Calculated properties

| compound | system | theory | remark | result |
|---|---|---|---|---|
| amorphous In-Ga-Zn-O (In:Ga:Zn = 2:1:3) | O atom (bonded to 1 In and 2 Ga; 2.56 Å from the defect) at interstitial H (charge -1; as a hydroxyl; nearest metals Zn at 2.5 Å, Zn at 2.6 Å, In at 2.8 Å, Ga at 3.0 Å and In at 3.2 Å) | DFT-r2SCAN | such values missed their lab check; a learned potential made the glass; it may ionize in a larger cell; metals trap two of the electrons, and in HSE06 such forms are almost never as stable as charge +1; includes a lasting rearrangement of the glass | quadrupole coupling C_Q of ¹⁷O 4.92 MHz; field-gradient asymmetry η 0.47 |
| indium gallium oxide (amorphous, 1 In per 1 Ga) | O atom (bonded to 2 In and 1 Ga; 3.30 Å from the defect) at an O vacancy with one H 3.2 Å away (charge -1; as H on metal; the missing O was bonded to 1 In and 2 Ga; the metals nearest to the vacant site are In at 1.7 Å, Ga at 1.7 Å, Ga at 2.2 Å, Ga at 2.6 Å and Ga at 3.5 Å) | LAK on r2SCAN geometries | such values missed their lab check; a learned potential made the glass; metals trap two of the electrons, and in HSE06 such forms are almost never as stable as charge +1; includes a lasting rearrangement of the glass | quadrupole coupling C_Q of ¹⁷O 3.53 MHz |
| gallium zinc oxide (amorphous, 2 Ga per 1 Zn) | O atom (bonded to 3 Ga; 3.16 Å from the defect) at an O vacancy holding one H (charge +1; as H on metal; the missing O was bonded to 2 Ga and 2 Zn; nearest metals Ga at 1.7 Å, Ga at 2.2 Å, Zn at 2.5 Å, Zn at 2.5 Å and Zn at 2.9 Å) | DFT-r2SCAN | such values missed their lab check; a learned potential made the glass | quadrupole coupling C_Q of ¹⁷O 5.72 MHz; field-gradient asymmetry η 0.30 |
| indium gallium oxide (amorphous, 1 In per 2 Ga) | O atom (bonded to 2 In and 2 Ga; 3.28 Å from the defect) at interstitial H (charge +1; as a hydroxyl; nearest metals Ga at 2.5 Å, In at 2.6 Å, Ga at 2.7 Å, Ga at 2.8 Å and In at 3.2 Å) | HSE06 on r2SCAN geometries | such values missed their lab check; a learned potential made the glass | quadrupole coupling C_Q of ¹⁷O 3.26 MHz |
| amorphous In-Ga-Zn-O (In:Ga:Zn = 2:1:2) | O atom (neighbours In at 2.02 Å (which has 5 O), In at 2.16 Å (5 O), In at 2.24 Å (4 O); 3.88 Å from the defect) at an O vacancy holding one H (charge -1; as H on metal; the missing O was bonded to 3 In and 1 Ga; nearest metals Ga at 1.8 Å, In at 2.2 Å, In at 2.4 Å, In at 2.5 Å and Ga at 3.4 Å) | DFT-r2SCAN | such values missed their lab check; a learned potential made the glass; it may ionize in a larger cell; metals trap two of the electrons, and in HSE06 such forms are almost never as stable as charge +1 | quadrupole coupling C_Q of ¹⁷O -2.68 MHz; field-gradient asymmetry η 0.75 |
| gallium zinc oxide (amorphous, 5 Ga per 1 Zn) | O atom (bonded to 3 Ga and 1 Zn; to 2 Ga and 1 Zn without the defect; 3.37 Å from the defect) at interstitial H (charge +1; as a hydroxyl; nearest metals Ga at 2.3 Å, Ga at 2.8 Å, Ga at 2.9 Å, Zn at 2.9 Å and Ga at 3.1 Å) | LAK on r2SCAN geometries | such values missed their lab check; a learned potential made the glass | quadrupole coupling C_Q of ¹⁷O -2.89 MHz |
| amorphous In-Ga-Zn-O (In:Ga:Zn = 3:2:1) | O atom (bonded to 4 In; 3.88 Å from the defect) at an O vacancy with one H 2.8 Å away (charge -1; as H on metal; the missing O was bonded to 4 In; the metals nearest to the vacant site are In at 1.7 Å, In at 2.0 Å, In at 2.2 Å, In at 2.4 Å and Ga at 3.4 Å) | DFT-r2SCAN | such values missed their lab check; a learned potential made the glass; it may ionize in a larger cell; metals trap two of the electrons, and in HSE06 such forms are almost never as stable as charge +1 | quadrupole coupling C_Q of ¹⁷O 3.04 MHz; field-gradient asymmetry η 0.55 |
| a-InGaZnO4 (low density, 5.24 g/cc) | O atom (bonded to 2 In and 1 Zn; 3.50 Å from the defect) at interstitial H (charge +1; as a hydroxyl; nearest metals Zn at 2.4 Å, Zn at 2.4 Å, Zn at 2.7 Å, In at 2.8 Å and Ga at 2.9 Å) | DFT-r2SCAN | such values missed their lab check; a learned potential made the glass; includes a lasting rearrangement of the glass | quadrupole coupling C_Q of ¹⁷O 6.27 MHz; field-gradient asymmetry η 0.54 |
| indium zinc oxide (amorphous, 5 In per 1 Zn) | O atom (bonded to 2 In and 1 Zn at 1.92 to 2.21 Å), sample 6, generated by quenching, no defect introduced | LAK on r2SCAN geometries | such values missed their lab check; a learned potential made the glass | quadrupole coupling C_Q of ¹⁷O 1.91 MHz |
| amorphous form of In2O3 | O atom (bonded to 3 In; 2.67 Å from the defect) at an O vacancy (charge 0; the missing O was bonded to 4 In; nearest metals In at 1.7 Å, In at 2.2 Å, In at 2.3 Å, In at 2.6 Å and In at 3.8 Å) | DFT-r2SCAN | such values missed their lab check; a learned potential made the glass; it may ionize in a larger cell; includes a lasting rearrangement of the glass | quadrupole coupling C_Q of ¹⁷O -2.94 MHz; field-gradient asymmetry η 0.27 |
| amorphous In-Ga oxide (In:Ga = 1:5) | O atom (bonded to 3 Ga; to 1 In and 2 Ga without the defect; 2.57 Å from the defect) at interstitial H (charge -1; as a hydroxyl; nearest metals Ga at 2.3 Å, Ga at 2.5 Å, Ga at 2.6 Å, Ga at 2.7 Å and Ga at 2.7 Å) | LAK on r2SCAN geometries | such values missed their lab check; a learned potential made the glass; metals trap two of the electrons, and in HSE06 such forms are almost never as stable as charge +1; includes a lasting rearrangement of the glass | quadrupole coupling C_Q of ¹⁷O -4.19 MHz |
| amorphous In-Ga-Zn-O (In:Ga:Zn = 3:1:1) | O atom (bonded to 2 Ga and 1 Zn at 1.84 to 1.96 Å), sample 6, generated by quenching, no defect introduced | LAK on r2SCAN geometries | such values missed their lab check; a learned potential made the glass | quadrupole coupling C_Q of ¹⁷O 5.64 MHz |
| amorphous In-Ga oxide (In:Ga = 2:1) | O atom (bonded to 3 In and 1 Ga; 3.49 Å from the defect) at an O vacancy holding one H (charge +1; as H on metal; the missing O was bonded to 1 In and 2 Ga; nearest metals Ga at 1.8 Å, Ga at 2.0 Å, In at 2.6 Å, In at 3.3 Å and In at 3.3 Å) | LAK on r2SCAN geometries | such values missed their lab check; a learned potential made the glass | quadrupole coupling C_Q of ¹⁷O -3.47 MHz |
| amorphous Ga-Zn oxide (Ga:Zn = 1:5) | O atom (bonded to 1 Ga and 3 Zn; to 1 Ga and 2 Zn without the defect; 3.69 Å from the defect) at an O vacancy (charge 0; the missing O was bonded to 1 Ga and 3 Zn; nearest metals Ga at 1.4 Å, Zn at 1.7 Å, Zn at 2.0 Å, Zn at 2.3 Å and Zn at 3.4 Å) | LAK on r2SCAN geometries | such values missed their lab check; a learned potential made the glass | quadrupole coupling C_Q of ¹⁷O -1.03 MHz |
| amorphous In-Zn oxide (In:Zn = 2:1) | O atom (bonded to 2 In and 1 Zn; 2.88 Å from the defect) at interstitial H (charge -1; as a hydroxyl; nearest metals In at 2.4 Å, In at 2.6 Å, Zn at 2.7 Å, Zn at 2.7 Å and In at 2.8 Å) | LAK on r2SCAN geometries | such values missed their lab check; a learned potential made the glass; it may ionize in a larger cell; metals trap two of the electrons, and in HSE06 such forms are almost never as stable as charge +1 | quadrupole coupling C_Q of ¹⁷O 3.31 MHz |
| amorphous In-Ga-Zn-O (In:Ga:Zn = 1:2:1) | O atom (bonded to 2 Ga and 2 Zn at 1.95 to 2.03 Å), sample 8, generated by quenching, no defect introduced | r2SCAN with semicore states | such values missed their lab check; a learned potential made the glass | quadrupole coupling C_Q of ¹⁷O -2.32 MHz |
| indium gallium oxide (amorphous, 3 In per 1 Ga) | O atom (neighbours In at 2.08 Å (which has 5 O), In at 2.12 Å (5 O), In at 2.12 Å (5 O); 2.68 Å from the defect) at an O vacancy (charge +2; the missing O was bonded to 3 In; nearest metals In at 2.4 Å, In at 2.6 Å, In at 2.8 Å, In at 2.8 Å and Ga at 2.9 Å) | DFT-r2SCAN | such values missed their lab check; a learned potential made the glass | quadrupole coupling C_Q of ¹⁷O 6.10 MHz; field-gradient asymmetry η 0.09 |
| gallium zinc oxide (amorphous, 1 Ga per 2 Zn) | O atom (bonded to 2 Ga and 1 Zn; 2.91 Å from the defect) at interstitial H (charge +1; as a hydroxyl; nearest metals Zn at 2.3 Å, Zn at 2.5 Å, Ga at 2.6 Å, Zn at 2.8 Å and Ga at 2.9 Å) | HSE06 on r2SCAN geometries | such values missed their lab check; a learned potential made the glass; includes a lasting rearrangement of the glass | quadrupole coupling C_Q of ¹⁷O 4.73 MHz |
| gallium zinc oxide (amorphous, 1 Ga per 1 Zn) | O atom (bonded to 3 Ga and 1 Zn; 3.33 Å from the defect) at an O vacancy holding one H (charge -1; as H on metal; the missing O was bonded to 1 Ga and 3 Zn; nearest metals Zn at 1.7 Å, Ga at 1.7 Å, Zn at 1.8 Å, Zn at 2.1 Å and Zn at 3.7 Å) | LAK on r2SCAN geometries | such values missed their lab check; a learned potential made the glass; it may ionize in a larger cell; metals trap two of the electrons | quadrupole coupling C_Q of ¹⁷O -2.88 MHz |
| amorphous In-Ga-Zn-O (In:Ga:Zn = 1:1:4) | O atom (bonded to 1 Ga and 2 Zn; 3.08 Å from the defect) at interstitial H (charge +1; as a hydroxyl; nearest metals Zn at 2.4 Å, Zn at 2.5 Å, Zn at 2.5 Å, Zn at 2.7 Å and In at 3.2 Å) | HSE06 on r2SCAN geometries | such values missed their lab check; a learned potential made the glass | quadrupole coupling C_Q of ¹⁷O 4.25 MHz |
| amorphous In-Ga-Zn-O (In:Ga:Zn = 1:4:1) | O atom (bonded to 1 In and 2 Ga; to 1 In and 3 Ga without the defect; 2.10 Å from the defect) at an O vacancy holding two H (charge 0; as two H on metals; the missing O was bonded to 1 In, 1 Ga and 2 Zn; nearest metals Zn at 1.9 Å, Zn at 2.0 Å, In at 2.2 Å, Ga at 2.3 Å and Ga at 3.6 Å) | HSE06 on r2SCAN geometries | such values missed their lab check; a learned potential made the glass; includes a lasting rearrangement of the glass | quadrupole coupling C_Q of ¹⁷O 5.83 MHz |
| amorphous In-Ga-Zn-O (In:Ga:Zn = 4:2:3) | O atom (bonded to 2 In and 1 Zn; 3.48 Å from the defect) at an O vacancy (charge +2; the missing O was bonded to 2 In, 1 Ga and 1 Zn; nearest metals In at 2.1 Å, Zn at 2.3 Å, Ga at 2.5 Å, In at 2.7 Å and In at 3.4 Å) | HSE06 on r2SCAN geometries | such values missed their lab check; a learned potential made the glass | quadrupole coupling C_Q of ¹⁷O 5.13 MHz |
| amorphous form of Ga2O3 | O atom (bonded to 3 Ga at 1.87 to 1.93 Å) (the 3rd highest in coupling of 3 such), sample 8, generated by quenching, no defect introduced | r2SCAN with semicore states | such values missed their lab check; a learned potential made the glass | quadrupole coupling C_Q of ¹⁷O 2.41 MHz |
| amorphous In-Ga-Zn-O (In:Ga:Zn = 2:3:1) | O atom (bonded to 2 In and 2 Ga at 1.82 to 2.59 Å), sample 8, generated by quenching, no defect introduced | LAK on r2SCAN geometries | such values missed their lab check; a learned potential made the glass | quadrupole coupling C_Q of ¹⁷O -3.95 MHz |